DFT results

BTaSi$_{2}$ (R3m) (at a pressure of 8 GPa) was studied in PBEsol, where its density of states within about 0.2 eV of the Fermi level equals 0.372 states/eV per atom and its mean Fermi velocity equals 5.851 10⁵ m/s.

Within PBE, Zr2NiAuIn (Cmmm) is found to have a density of states within about 0.2 eV of the Fermi level of 0.585 states/eV per atom.

TiTaSiGe (Pmmm) was studied in PBEsol, where its density of states within about 0.2 eV of the Fermi level equals 0.469 states/eV per atom.

gold aluminum oxide (AuAlO$_{2}$) (P4/mmm) was studied in LDA (remark: doubtful), where its density of states within about 0.2 eV of the Fermi level equals 0.313 states/eV per atom.

InGaPSb (Pm) (-0.75% biaxial strain in the (001) plane) was studied in PBE, where its density of states within about 0.2 eV of the Fermi level equals 0.068 states/eV per atom, its energy relative to the unstrained cell equals 1.047 meV/atom and its mean in-plane stress, positive in tension equals -0.761 GPa.

Within PBEsol, Au (Fm-3m) is found to have a density of states within about 0.2 eV of the Fermi level of 0.284 states/eV per atom, a mean Fermi velocity of 13.37 10⁵ m/s, a shear modulus (Hill average) of 23.71 GPa, a Young's modulus (Hill average) of 68.05 GPa, an elastic constant C11 of 192.8 GPa and an elastic constant C12 of 166.4 GPa. Experimentally, it has a shear modulus of 28 GPa (fcc, polycrystal), a Young's modulus of 80 GPa, a C11 of 186 GPa (fcc) and a C12 of 163.8 GPa (single crystal).

Ta$_{2}$Nb$_{2}$CN$_{3}$ (P$\bar{6}$m2) ((0001) biaxial strain, ε = +1.6%) was studied in PBE (remark: doubtful), where its density of states within about 0.2 eV of the Fermi level equals 0.396 states/eV per atom and its energy relative to the unstrained cell equals 6.969 meV/atom.

NbPt2Se6 (P-3m1) (+3.6% shear strain between [1-100] and [0001]) was studied in optB88-vdW, where its density of states within about 0.2 eV of the Fermi level equals 0.366 states/eV per atom.

Within r2SCAN, CsCl-type YRh (ε_[001] = -2.25%, uniaxial) is found to have a density of states within about 0.2 eV of the Fermi level of 0.460 states/eV per atom.

Within PBE, PtNiTe2 (P-3m1) (+0.75% uniaxial strain along [1-100]) is found to have a density of states within about 0.2 eV of the Fermi level of 0.648 states/eV per atom, an energy relative to the unstrained cell of 0.155 meV/atom and a uniaxial stress, positive in tension of 0.407 GPa.

Within PBE, lanthanum nickel arsenide (LaNi$_{2}$As$_{2}$) (P4/nmm) ((001) biaxial strain, ε = -3.6%) is found to have a density of states within about 0.2 eV of the Fermi level of 0.500 states/eV per atom, an energy relative to the unstrained cell of 23.61 meV/atom and a mean in-plane stress, positive in tension of -6.158 GPa.

NbMo2CN2 (P-6m2) was studied in LDA, where its density of states within about 0.2 eV of the Fermi level equals 0.286 states/eV per atom.

Within PBE, orthorhombic iridium monosilicide is found to have a density of states within about 0.2 eV of the Fermi level of 0.402 states/eV per atom.

monoclinic CoGe (C2/m) was studied in LDA, where its density of states within about 0.2 eV of the Fermi level equals 0.529 states/eV per atom.

Within PBE, tantalum tungsten carbide (TaWC$_{2}$) (R$\bar{3}$m) is found to have a density of states within about 0.2 eV of the Fermi level of 0.367 states/eV per atom and a mean Fermi velocity of 7.584 10⁵ m/s.

Within PBEsol, hcp ruthenium metal (P6$_{3}$/mmc) (+2.25% biaxial (0001) strain at constant perpendicular cell length) is found to have a density of states within about 0.2 eV of the Fermi level of 0.814 states/eV per atom, a mean Fermi velocity of 6.606 10⁵ m/s, an energy relative to the unstrained cell of 29.89 meV/atom and a mean in-plane stress, positive in tension of 16.07 GPa.

Within PBE, the Hf-In-Ga compound Hf$_{3}$In$_{2}$Ga$_{3}$ (P$\bar{6}$m2) is found to have a density of states within about 0.2 eV of the Fermi level of 0.563 states/eV per atom.

Within r2SCAN, zirconium ruthenium silicide (ZrRuSi) (P$\bar{6}$2m) ((11$\bar{2}$0) biaxial strain, ε = +2%) is found to have a density of states within about 0.2 eV of the Fermi level of 0.422 states/eV per atom, an energy relative to the unstrained cell of 13.73 meV/atom and a mean in-plane stress, positive in tension of 6.755 GPa.

LaFe2Pb2 (I4/mmm) was studied in PBEsol, where its density of states within about 0.2 eV of the Fermi level equals 0.848 states/eV per atom, its spin polarisation near the Fermi level equals -37.62 % and its largest spin moment on one atom equals 2.637 μB.

La2ScTa (Pmm2) was studied in LDA, where its density of states within about 0.2 eV of the Fermi level equals 1.288 states/eV per atom.

HfGe2 (Cmcm) (-1% biaxial strain in the (001) plane) was studied in r2SCAN, where its density of states within about 0.2 eV of the Fermi level equals 0.256 states/eV per atom, its energy relative to the unstrained cell equals 2.640 meV/atom and its mean in-plane stress, positive in tension equals -2.323 GPa.

Within revTPSS, rutile niobium(IV) oxide is found to have a density of states within about 0.2 eV of the Fermi level of 0.486 states/eV per atom.

ZrCuHg2 (F-43m) (+2% biaxial strain in the (001) plane) was studied in PBE, where its density of states within about 0.2 eV of the Fermi level equals 0.438 states/eV per atom, its mean Fermi velocity equals 5.338 10⁵ m/s, its energy relative to the unstrained cell equals 1.846 meV/atom and its mean in-plane stress, positive in tension equals 0.996 GPa.

lanthanum iron aluminum oxide (La$_{2}$FeAlO$_{6}$) (P4/mmm) was studied in SCAN, where its density of states within about 0.2 eV of the Fermi level equals 0.131 states/eV per atom, its spin polarisation near the Fermi level equals -30.28 % and its largest spin moment on one atom equals 3.806 μB.

Within optB88-vdW, PtPdSi (P63/mmc) is found to have a density of states within about 0.2 eV of the Fermi level of 0.467 states/eV per atom.

Within PBE, Sc$_{2}$BC$_{2}$ (I4/mmm) is found to have a density of states within about 0.2 eV of the Fermi level of 0.383 states/eV per atom.

Within PBE, scandium tantalum niobium selenide (Sc$_{2}$TaNbSe$_{6}$) (R3) (at a pressure of 0.5 GPa) is found to have a density of states within about 0.2 eV of the Fermi level of 0.502 states/eV per atom.

the La-Ag-In-Ga compound La$_{2}$Ag$_{4}$InGa (R$\bar{3}$m) was studied in PW91, where its density of states within about 0.2 eV of the Fermi level equals 0.369 states/eV per atom.

Within AM05, L12 Cu$_{3}$Au (cell parameters taken from Co$_{3}$Au) is found to have a density of states within about 0.2 eV of the Fermi level of 0.267 states/eV per atom, a mean Fermi velocity of 8.939 10⁵ m/s, a shear modulus (Hill average) of 65.27 GPa, a Young's modulus (Hill average) of 178.5 GPa, an elastic constant C11 of 259.4 GPa and an elastic constant C12 of 206.7 GPa. Measurements on unstrained Cu3Au (fcc, Fm-3m) find a Young's modulus of 114.74 GPa (polycrystal). Measurements on unstrained Cu3Au (fcc, Pm-3m) find a C11 of 190.7 GPa (single crystal, ordered) and a C12 of 138.3 GPa (single crystal, ordered).

Within LDA, PtCoO$_{2}$ delafossite is found to have a density of states within about 0.2 eV of the Fermi level of 0.198 states/eV per atom and a mean Fermi velocity of 5.612 10⁵ m/s.

Within AM05, barium cobalt tungsten sulfide (Ba$_{2}$CoWS$_{6}$) (Fm$\bar{3}$m) (at a pressure of 8 GPa) (remark: doubtful) is found to have a density of states within about 0.2 eV of the Fermi level of 0.384 states/eV per atom and a spin polarisation near the Fermi level of 6.02 %.

Within r2SCAN, h-HfRuP is found to have a density of states within about 0.2 eV of the Fermi level of 0.563 states/eV per atom.